Hf2SSe2Te (P3m1) / r2SCAN+rVV10 (remark: doubtful) / density of states within about 0.2 eV of the Fermi level 0.120 states/eV per atom
NbBiCl (P3m1) / LDA / density of states within about 0.2 eV of the Fermi level 0.572 states/eV per atom / mean Fermi velocity 4.236 10⁵ m/s
TaSiC2 (P3m1) / r2SCAN / density of states within about 0.2 eV of the Fermi level 0.499 states/eV per atom / mean Fermi velocity 3.228 10⁵ m/s
Zn4ZrP2As2 (P4/mmm), +2% biaxial strain in the (001) plane / rev-vdW-DF2 / density of states within about 0.2 eV of the Fermi level 0.160 states/eV per atom